Calculated properties

## LiNaSe [R-3m, rhombohedral]
HSE06 results
cell volume per atom: 20.6 Å³/atom

## InScSr [P4/nmm, tetragonal]
r²SCAN results
theoretical energy gap: 0.00 eV

## MoZr5 [Cmmm, orthorhombic]
PET-MAD-S 1.6 (machine-learned potential) results
lowest ω_opt(Γ) (< 0 if imaginary): 79.14 1/cm

## CuMgF4 [P2_1/c, monoclinic]
r²SCAN results
highest spin magnetic moment among all atomic sites: 0.797 Bohr magnetons

## Sn2Pt [Pnnm, orthorhombic]
MS-B86bl results
D(E) averaged from about 0.2 eV below to about 0.2 eV above E_F: 0.467 states/eV per atom

## TiTa2C2 [Immm]
r²SCAN results
ΔE_f: -0.77 eV per atom

## In4Ag4TiZr3 [P-43m, cubic]
SG4 results
theoretical energy gap: 0.00 eV

## YCoAl2 [Cmcm]
r²SCAN results
cell volume per atom: 17.6 Å³/atom

## scheelite-type ZrGeO4, +4.5% biaxial strain parallel to (001)
HSE06 results
theoretical lowest direct bandgap: 5.158 eV

## Ag2GeS2Te [Cmc2_1, orthorhombic]
HSE06 results
remark: without LO-TO splitting
maximum zone-center phonon frequency (no LO-TO splitting): 406 1/cm

## CsNaSn2O3 [C2]
r²SCAN results
direction-averaged hole mass m_h (harmonic mean): 0.761 m0

## AlIn2ScN4 [Cmmm, orthorhombic]
r²SCAN results
theoretical energy gap: 1.53 eV

## GeSi10C [P3m1], +1.5% biaxial strain in the (11-20) plane
SG4 results
remark: without LO-TO splitting
maximum zone-center phonon frequency (no LO-TO splitting): 703 1/cm

## ZnIrSr2 [R3m, rhombohedral]
PBEsol results
theoretical energy gap: 0.00 eV

## Pd2Ba2SiGe5 [Amm2, orthorhombic]
r²SCAN results
speed of sound (longitudinal, polycrystalline): 4.403 km s⁻¹
transverse elastic wave velocity in the polycrystal: 2.459 km s⁻¹
Debye characteristic temperature from elastic data: 293.4 K

## AcSCl [F-43m, cubic]
PBEsol results
static dielectric constant κ: 12.2